First-principles data

Calculations on a Ga atom (neighbours O at 1.85, 1.86, 1.86 and 1.87 Å; nearest metal Ga at 3.09 Å; 2.93 Å from the defect) at interstitial H (charge 0; as H on metal; nearest metals Zn at 1.7 Å, Zn at 1.8 Å, Ga at 2.9 Å, Ga at 3.0 Å and In at 3.1 Å) in amorphous multicomponent oxide with In, Ga and Zn cations in a mole ratio of 1:4:1 with r²SCAN (remark: a learned potential made the glass; the structure isn't a minimum in HSE06; this form is never the stable one in HSE06) yield an atomic s spin population ρs in the PAW sphere of -0.001 electrons, a p-electron spin moment of the atom within its PAW sphere of -0.002 electrons and a d component of the site-projected spin magnetisation (PAW sphere) of 0.000 electrons. With rev-vdW-DF2, we obtain for splitting of chemisorbed Al(CH₃) into a aluminum adatom and adsorbed CH₃ on CoAl(110) with a mixed aluminum/cobalt termination a dTS(Al-C), breaking bond of 2.38 angstrom, a magnitude of the imaginary frequency at the transition state in the rigid-slab approximation of 174 cm⁻¹, a Bader charge on the adsorbate in the transition state (net) of 0.43 e and a ΔZPE‡ (forward) of -0.05 eV. With HSE06 on r2SCAN geometries, we obtain for an O atom (bonded to 2 In and 1 Ga; to 2 In and 2 Ga without the defect; 3.87 Å from the defect) at an O vacancy holding two H (charge +2; as one H on metal and a hydroxyl; the missing O was bonded to 2 In and 1 Ga; nearest metals Ga at 1.9 Å, In at 2.3 Å, In at 2.3 Å, Ga at 3.6 Å and In at 3.7 Å) in a-InGaO (In:Ga = 1:1) (remark: such values missed their lab check; a learned potential made the glass) a ¹⁷O QCC (C_Q) of 5.33 MHz. With r²SCAN, we obtain for a Zn atom (neighbours O at 1.96, 1.96, 2.04 and 2.10 Å; H at 1.73 Å; nearest metal Zn at 2.85 Å; 1.73 Å from the defect) at interstitial H (charge 0; as H on metal; nearest metals Zn at 1.7 Å, Zn at 2.1 Å, Zn at 2.8 Å, Zn at 3.0 Å and Zn at 3.1 Å) in a-InZnO (In:Zn = 1:3) (remark: a learned potential made the glass; the structure isn't a minimum in HSE06; the isotropic part lacks core polarization; this form is never the stable one in HSE06) an a_iso(⁶⁷Zn) of -38.1 MHz, a ⁶⁷Zn hyperfine principal value (smallest in magnitude) of -13.7 MHz, a ⁶⁷Zn hyperfine tensor eigenvalue of second-largest magnitude of -43.9 MHz and a largest-magnitude ⁶⁷Zn A-tensor principal component of -56.7 MHz.